Simulation summary

* Y2Se3 in C2/c: r2SCAN+SOC V/N 29 Å^3/atom
* MnP-type nickel monosilicide in Pnma, uniaxial strain ε = -1% along [100]: SevenNet-l3i5 (machine-learned potential) strain energy 0.351 meV/atom, longitudinal stress in uniaxial tension (+) or compression (−) -0.939 GPa